Relaxed structures from a DFT study of B on Al's site at the As core of the 90° Shockley partial in AlAs (F-43m)

They can include metastable forms and reference structures, such as a clean host or a free molecule. Learned potentials proposed many of the starting structures, and made any amorphous part.

The defect in the dipole's cell (Al287As288B, charge -3, net moment 1 μB), relaxed in r2SCAN:
576
Lattice="19.6482 -19.728 0.0167 22.0094 19.728 -0.0284 0 0 16.0645" pbc="T T T"
As 10.991 -10.3 0.008
As 24.904 -10.239 0.008
Al 20.298 -9.459 0.008
Al 27.216 -9.43 0.004
As 20.348 -6.995 0.015
As 27.244 -6.983 0.021
Al 15.72 -6.16 0.002
Al 22.673 -6.154 0.016
Al 29.555 -6.183 0.037
Al 8.614 -6.131 0.007
As 8.519 -3.671 0.01
As 15.856 -3.7 0.003
As 22.806 -3.696 0.025
As 29.612 -3.738 0.049
Al 18.222 -2.877 0.015
Al 25.137 -2.851 0.02
As 18.584 -0.433 0.012
As 25.461 -0.404 0.028
Al 7.926 0.407 0.034
Al 20.911 0.417 0.014
As 28.196 2.84 0.024
As 21.198 2.872 0.015
As 14.4 3.013 -0.008
Al 23.535 3.706 0.021
Al 16.688 3.752 0.011
As 30.643 6.091 0.015
As 16.756 6.194 0.01
As 23.638 6.172 0.01
Al 19.053 7.002 0.005
Al 25.972 6.987 0.015
As 12.152 9.437 -0.006
As 19.069 9.454 -0.004
As 26.001 9.456 -0.003
Al 14.461 10.215 0.012
Al 21.366 10.293 -0.01
Al 28.331 10.274 -0.002
As 14.44 12.649 0.033
As 28.301 12.744 -0.019
As 3.418 -0.41 0.055
Al 30.596 3.589 0.058
Al 31.928 -3.013 0.154
Al 13.972 0.614 0.263
As 32.47 -0.615 0.59
Al 11.646 0.608 1.367
As 34.878 -0.527 1.525
Al 12.195 -6.07 1.948
As 12.261 -3.582 1.859
Al 35.185 -2.986 1.928
Al 39.271 0.433 1.91
As 10.964 2.937 1.925
Al 34.219 3.475 1.939
As 20.029 16.033 1.936
As 21.958 19.31 1.941
As 16.985 -16.839 1.993
Al 19.289 -16.016 2.001
As 19.173 -13.558 2.006
As 26.066 -13.515 1.993
Al 14.468 -12.794 1.997
Al 21.483 -12.732 2.011
As 14.476 -10.302 2.003
As 21.458 -10.272 2.015
As 28.344 -10.259 2.007
Al 16.811 -9.462 2.013
Al 30.659 -9.491 2.02
Al 9.833 -9.419 2.018
Al 23.766 -9.433 2.019
As 30.657 -7.06 2.034
As 16.861 -6.989 2.023
As 23.805 -6.979 2.025
As 9.845 -6.918 2.013
Al 19.202 -6.165 2.024
Al 26.118 -6.152 2.027
As 5.03 -3.665 2.008
As 19.339 -3.703 2.037
As 26.223 -3.699 2.034
Al 21.685 -2.861 2.033
Al 14.707 -2.823 1.993
As 21.996 -0.409 2.043
As 28.817 -0.433 2.015
Al 4.633 0.428 2.038
Al 24.347 0.43 2.033
As 4.224 2.877 1.989
As 17.768 2.861 2.019
As 24.683 2.884 2.034
Al 20.074 3.698 2.027
Al 27.061 3.675 2.041
Al 6.486 3.765 1.961
Al 13.232 3.798 1.978
As 34.161 6.01 1.96
As 13.293 6.234 2.01
As 20.181 6.16 2.014
As 27.136 6.154 2.024
Al 29.488 6.946 2.029
Al 8.716 7.029 1.964
Al 15.606 6.985 2.016
Al 22.492 6.999 2.016
As 15.617 9.425 2.019
As 29.516 9.441 2.006
As 22.523 9.465 2
Al 17.913 10.249 2.007
Al 24.841 10.294 2.002
As 17.878 12.697 1.995
As 24.81 12.761 1.984
Al 20.153 13.57 1.973
Al 27.132 13.596 1.989
Al 22.316 16.859 1.953
Al 32.964 -6.299 2.079
Al 28.544 -2.888 2.056
Al 7.356 -2.789 2.05
As 15.268 -0.426 2.074
Al 17.548 0.4 2.05
As 31.765 2.775 2.091
As 32.953 -3.876 2.162
As 7.017 -0.339 2.173
Al 31.126 0.385 2.344
As 11.789 -0.389 3.683
Al 35.785 0.408 3.744
Al 11.202 -2.763 3.929
As 38.161 -0.417 3.894
As 20.444 -16.848 4.008
Al 22.742 -16.02 4.02
As 15.678 -13.57 4.007
As 22.632 -13.562 4.019
Al 18.002 -12.744 4.014
Al 24.93 -12.728 4.018
As 10.998 -10.303 4.013
As 17.985 -10.279 4.018
As 24.895 -10.277 4.024
Al 20.308 -9.452 4.023
Al 27.199 -9.465 4.02
Al 13.317 -9.418 4.002
As 20.355 -6.992 4.028
As 27.203 -7.029 4.035
As 13.341 -6.922 3.99
Al 29.514 -6.27 4.04
Al 22.676 -6.151 4.032
Al 15.702 -6.132 4.029
Al 8.687 -6.013 4.024
As 36.296 -3.756 3.977
As 15.806 -3.663 4.046
As 22.808 -3.695 4.039
As 8.713 -3.492 4.032
Al 3.791 -2.868 4.006
Al 18.194 -2.86 4.043
Al 25.135 -2.857 4.047
As 3.434 -0.415 3.998
As 25.441 -0.408 4.046
Al 1.106 0.423 3.962
Al 14.089 0.389 4.048
As 35.46 2.846 3.966
As 14.32 2.863 3.974
As 21.205 2.875 4.038
As 7.558 3.019 3.997
Al 16.624 3.678 4.017
Al 23.539 3.712 4.039
Al 37.789 3.693 3.96
Al 9.86 3.792 3.954
As 16.725 6.136 4.02
As 9.856 6.238 3.966
As 23.647 6.181 4.026
Al 32.998 6.917 3.978
Al 12.155 7.025 4.014
Al 19.03 6.965 4.021
Al 25.981 7.005 4.025
As 19.061 9.421 4.01
As 12.153 9.459 4.023
As 26.022 9.482 4.01
Al 14.472 10.209 4.033
Al 21.358 10.275 4.005
Al 28.356 10.319 4.006
As 21.317 12.738 3.982
As 28.36 12.81 3.994
Al 16.726 13.516 3.995
Al 23.621 13.565 3.988
As 23.498 16.023 3.965
Al 18.892 16.859 3.951
As 29.526 -3.855 4.057
Al 31.787 -3.027 4.146
As 18.564 -0.416 4.108
Al 20.905 0.419 4.074
Al 27.799 0.371 4.084
As 28.218 2.835 4.063
Al 30.631 3.596 4.109
As 30.651 6.094 4.054
As 14.462 12.638 4.055
Al 8.037 0.618 4.27
As 31.451 -0.649 4.503
Al 10.357 0.605 5.387
As 34.916 -0.474 5.798
Al 39.326 0.424 5.912
As 10.973 2.939 5.941
As 16.959 -16.85 6.002
Al 19.274 -16.026 6.017
As 19.169 -13.563 6.025
As 26.062 -13.517 6.042
Al 14.509 -12.735 6.017
Al 21.481 -12.739 6.03
As 14.495 -10.259 6.011
As 21.453 -10.278 6.034
As 28.343 -10.264 6.028
Al 30.653 -9.481 6.049
Al 9.835 -9.42 6.022
Al 16.829 -9.445 6.026
Al 23.761 -9.44 6.031
As 16.877 -6.981 6.026
As 23.794 -6.988 6.043
As 9.844 -6.92 6.027
Al 19.215 -6.161 6.037
Al 26.108 -6.171 6.046
Al 12.192 -6.07 6.019
As 5.003 -3.697 6.012
As 19.354 -3.704 6.04
As 12.249 -3.578 6.024
Al 35.152 -2.935 5.977
Al 7.318 -2.808 6.024
As 28.959 -0.516 6.022
As 4.212 2.879 6.021
As 17.742 2.86 6.035
As 24.683 2.888 6.05
Al 13.262 3.729 5.99
Al 20.062 3.69 6.04
Al 27.049 3.694 6.049
Al 34.266 3.673 6.009
Al 6.483 3.762 6.031
As 34.197 6.146 5.999
As 13.287 6.182 6.01
As 20.173 6.156 6.034
As 27.133 6.169 6.036
Al 8.715 7.021 5.987
Al 15.597 6.961 6.028
Al 22.488 6.993 6.031
Al 29.48 6.976 6.039
As 15.618 9.402 6.033
As 22.517 9.458 6.018
As 29.512 9.462 6.018
Al 17.912 10.238 6.013
Al 24.837 10.282 6.017
As 17.886 12.685 5.989
As 24.798 12.746 6.001
Al 20.164 13.556 5.992
Al 27.119 13.574 5.998
As 20.055 16.015 5.961
Al 22.334 16.86 5.976
As 22.027 19.319 5.954
As 30.65 -7.048 6.059
Al 32.959 -6.294 6.072
As 32.94 -3.868 6.104
As 26.201 -3.727 6.06
Al 21.7 -2.863 6.052
Al 28.505 -2.899 6.053
Al 14.667 -2.8 6.073
As 6.738 -0.408 6.099
As 22.044 -0.415 6.064
Al 4.459 0.415 6.054
Al 17.376 0.412 6.1
Al 24.378 0.43 6.069
As 31.943 2.803 6.113
As 14.986 -0.352 6.199
Al 32.663 0.408 6.265
As 10.211 -0.405 7.688
Al 36.031 0.407 7.758
Al 10.835 -2.787 7.937
As 38.317 -0.436 7.947
As 20.423 -16.852 8.034
Al 22.721 -16.022 8.041
As 15.682 -13.562 8.029
As 22.631 -13.558 8.04
Al 18.004 -12.738 8.036
Al 24.92 -12.689 8.036
As 10.992 -10.276 8.04
As 17.985 -10.272 8.039
As 24.903 -10.241 8.042
Al 13.326 -9.438 8.026
Al 20.309 -9.447 8.044
Al 27.214 -9.432 8.037
As 13.372 -6.96 8.007
Al 15.724 -6.153 8.037
Al 8.614 -6.134 8.042
As 36.316 -3.815 7.954
As 8.515 -3.673 8.045
As 15.859 -3.695 8.038
Al 3.808 -2.859 8.033
Al 1.083 0.417 8.047
Al 27.889 0.387 8.035
As 35.475 2.828 7.998
As 7.623 2.883 8.012
As 28.22 2.851 8.046
As 14.399 3.013 8.025
Al 37.789 3.698 7.999
Al 9.879 3.774 7.957
Al 16.687 3.753 8.044
As 30.648 6.106 8.038
As 9.851 6.218 7.991
As 16.754 6.195 8.044
As 23.639 6.174 8.044
Al 12.157 6.997 8.02
Al 19.05 7.007 8.04
Al 25.975 6.986 8.048
Al 32.984 6.955 8.012
As 12.151 9.436 8.033
As 19.065 9.46 8.034
As 26.001 9.456 8.031
Al 14.467 10.2 8.039
Al 21.366 10.29 8.026
Al 28.332 10.275 8.032
As 21.321 12.748 8.012
As 28.299 12.745 8.016
Al 16.735 13.476 7.995
Al 23.627 13.575 8.01
As 23.509 16.033 7.997
Al 18.904 16.83 7.973
As 20.355 -6.985 8.051
As 27.242 -6.984 8.053
Al 29.554 -6.186 8.067
Al 22.679 -6.149 8.056
As 22.814 -3.691 8.067
As 29.614 -3.736 8.069
Al 18.226 -2.873 8.053
Al 25.147 -2.849 8.072
As 3.426 -0.412 8.101
As 18.592 -0.43 8.051
As 25.501 -0.403 8.072
Al 7.916 0.405 8.072
Al 20.921 0.417 8.059
As 21.201 2.873 8.051
Al 30.619 3.609 8.077
Al 23.538 3.707 8.058
As 14.455 12.63 8.051
Al 31.94 -3.028 8.157
Al 13.97 0.613 8.293
As 32.527 -0.629 8.514
Al 11.643 0.607 9.398
As 34.821 -0.644 9.572
As 12.259 -3.582 9.893
As 16.956 -16.864 10.031
Al 19.263 -16.026 10.044
As 19.168 -13.564 10.044
As 26.064 -13.514 10.028
Al 14.47 -12.78 10.04
Al 21.48 -12.734 10.048
As 14.479 -10.29 10.04
As 21.461 -10.272 10.05
As 28.339 -10.259 10.042
Al 16.814 -9.456 10.05
As 9.846 -6.92 10.05
Al 12.195 -6.07 9.984
Al 35.174 -3.057 9.963
Al 14.706 -2.822 10.027
Al 39.259 0.399 10.04
As 4.223 2.876 10.028
As 10.964 2.936 9.958
Al 34.164 3.563 10.014
Al 6.484 3.764 9.996
Al 13.232 3.798 10.011
As 34.148 6.07 10.008
As 13.294 6.234 10.044
As 20.18 6.164 10.047
Al 8.713 7.03 9.998
As 29.518 9.44 10.04
As 22.521 9.469 10.039
Al 17.905 10.265 10.043
Al 24.84 10.295 10.036
As 17.863 12.717 10.036
As 24.807 12.761 10.024
Al 20.15 13.561 10.021
Al 27.129 13.596 10.027
As 20.03 16.013 10.005
Al 22.31 16.857 10.004
As 21.96 19.307 10.015
Al 30.65 -9.489 10.057
Al 9.835 -9.422 10.062
Al 23.771 -9.428 10.055
As 30.643 -7.058 10.071
As 16.865 -6.984 10.059
As 23.818 -6.973 10.061
Al 32.959 -6.343 10.091
Al 19.206 -6.161 10.061
Al 26.133 -6.14 10.064
As 32.947 -3.942 10.147
As 5.025 -3.666 10.051
As 19.346 -3.699 10.074
As 26.258 -3.686 10.076
Al 21.695 -2.857 10.075
Al 28.587 -2.87 10.098
Al 7.352 -2.791 10.088
As 15.266 -0.424 10.105
As 22.023 -0.406 10.084
As 28.915 -0.421 10.107
Al 4.621 0.425 10.092
Al 17.545 0.403 10.083
Al 24.388 0.425 10.087
As 31.75 2.795 10.107
As 17.768 2.864 10.052
As 24.694 2.883 10.065
Al 20.074 3.702 10.06
Al 27.073 3.67 10.077
As 27.143 6.15 10.055
Al 29.495 6.944 10.065
Al 15.606 6.987 10.051
Al 22.492 7.003 10.051
As 15.615 9.427 10.057
As 7.008 -0.341 10.214
Al 31.246 0.369 10.325
As 11.79 -0.39 11.713
As 37.927 -0.422 11.914
Al 35.212 0.252 11.923
As 20.439 -16.852 12.044
As 15.646 -13.625 12.039
Al 17.973 -12.772 12.047
Al 13.316 -9.423 12.043
As 13.34 -6.926 12.025
Al 11.202 -2.764 11.961
Al 38.497 -2.822 12.002
Al 1.068 0.414 12.044
As 35.361 2.748 11.993
As 14.321 2.863 12.006
As 7.562 3.02 12.029
Al 37.711 3.614 11.993
Al 9.862 3.794 11.986
As 9.857 6.239 11.999
Al 12.155 7.028 12.047
As 19.056 9.428 12.041
As 26.023 9.48 12.041
Al 21.353 10.282 12.046
Al 28.358 10.315 12.041
As 21.307 12.744 12.035
As 28.362 12.807 12.027
Al 16.704 13.541 12.045
Al 23.613 13.568 12.028
As 23.486 16.026 12.017
Al 22.737 -16.017 12.054
As 22.635 -13.556 12.054
Al 24.933 -12.715 12.052
As 10.999 -10.312 12.063
As 17.975 -10.3 12.051
As 24.91 -10.258 12.059
Al 20.3 -9.461 12.056
Al 27.216 -9.431 12.055
As 20.36 -6.997 12.062
As 27.246 -6.983 12.07
Al 29.557 -6.178 12.081
Al 15.701 -6.134 12.064
Al 22.683 -6.149 12.067
Al 8.687 -6.015 12.059
As 15.804 -3.665 12.078
As 22.829 -3.692 12.074
As 29.629 -3.736 12.111
As 36.255 -3.733 12.058
As 8.714 -3.494 12.065
Al 3.78 -2.866 12.05
Al 18.192 -2.86 12.074
Al 31.933 -2.934 12.139
Al 25.164 -2.847 12.091
As 32.511 -0.569 12.15
As 3.409 -0.416 12.055
As 18.562 -0.415 12.137
As 25.514 -0.403 12.094
Al 14.088 0.39 12.08
Al 20.903 0.42 12.099
As 28.217 2.837 12.104
As 21.207 2.876 12.067
Al 30.62 3.589 12.149
Al 16.623 3.681 12.05
Al 23.544 3.712 12.069
As 16.725 6.14 12.055
As 30.653 6.088 12.092
As 23.649 6.181 12.056
Al 33.001 6.904 12.05
Al 19.028 6.971 12.053
Al 25.984 7.003 12.055
As 12.151 9.462 12.055
Al 14.468 10.216 12.071
As 14.448 12.644 12.093
Al 27.909 0.361 12.209
Al 8.04 0.619 12.303
Al 10.362 0.607 13.417
Al 39.125 0.386 13.927
As 16.939 -16.871 14.019
Al 19.253 -16.038 14.04
As 14.485 -10.292 14.044
As 5.006 -3.698 14.043
As 4.218 2.883 14.05
As 10.976 2.941 13.972
Al 13.264 3.731 14.022
As 13.289 6.183 14.041
Al 8.719 7.03 14.017
As 22.518 9.457 14.05
Al 17.91 10.243 14.046
Al 24.837 10.281 14.048
As 17.874 12.69 14.026
As 24.8 12.744 14.032
Al 20.141 13.588 14.036
Al 27.12 13.572 14.03
As 20.004 16.054 14.012
Al 22.294 16.874 14.016
As 21.898 19.323 14.011
As 19.157 -13.574 14.055
As 26.066 -13.51 14.072
Al 14.486 -12.779 14.051
Al 21.471 -12.74 14.06
As 21.455 -10.278 14.065
As 28.348 -10.253 14.06
Al 16.817 -9.464 14.057
Al 30.656 -9.463 14.077
Al 9.834 -9.424 14.063
Al 23.765 -9.431 14.063
As 16.872 -6.995 14.057
As 23.813 -6.976 14.074
As 30.657 -7.027 14.091
As 9.844 -6.923 14.062
Al 32.96 -6.256 14.112
Al 19.21 -6.169 14.066
Al 12.191 -6.072 14.052
Al 26.13 -6.142 14.079
As 19.351 -3.71 14.068
As 26.261 -3.695 14.095
As 12.249 -3.581 14.056
Al 21.697 -2.866 14.076
Al 7.319 -2.808 14.055
Al 14.665 -2.801 14.104
Al 28.567 -2.792 14.107
Al 35.145 -2.85 14.091
As 6.743 -0.407 14.132
As 22.038 -0.418 14.084
As 29.156 -0.44 14.14
Al 4.467 0.418 14.087
Al 17.371 0.412 14.128
Al 24.372 0.426 14.081
As 17.743 2.86 14.066
As 24.682 2.886 14.08
Al 34.253 3.528 14.079
Al 20.062 3.691 14.068
Al 27.048 3.698 14.088
Al 6.488 3.768 14.061
As 34.194 6.046 14.06
As 20.174 6.155 14.062
As 27.131 6.171 14.069
Al 15.596 6.968 14.063
Al 22.488 6.992 14.062
Al 29.48 6.967 14.078
As 15.614 9.41 14.072
As 29.513 9.455 14.053
As 32.943 -3.827 14.159
As 14.983 -0.353 14.231
As 31.887 2.763 14.167
As 34.956 -0.368 14.293
Al 32.464 0.338 14.369
As 10.22 -0.404 15.716
As 13.369 -6.97 16.037
As 36.292 -3.836 16.014
Al 10.838 -2.787 15.968
Al 38.472 -2.823 16.033
As 37.999 -0.339 16.01
B 35.942 0.333 15.974
Al 1.07 0.419 16.043
Al 27.838 0.366 15.994
As 35.535 2.531 16.04
As 7.626 2.885 16.041
Al 37.767 3.625 16.021
Al 9.881 3.776 15.987
As 9.852 6.221 16.02
Al 32.988 6.92 16.044
Al 12.158 6.999 16.049
As 21.32 12.753 16.035
Al 16.728 13.463 16.039
Al 23.626 13.577 16.037
As 23.507 16.035 16.015
As 20.427 -16.849 16.051
Al 22.724 -16.018 16.065
As 15.657 -13.62 16.058
As 22.632 -13.555 16.068
Al 17.981 -12.767 16.065
Al 24.921 -12.687 16.066
As 17.972 -10.295 16.069
Al 13.322 -9.452 16.054
Al 3.806 -2.856 16.057
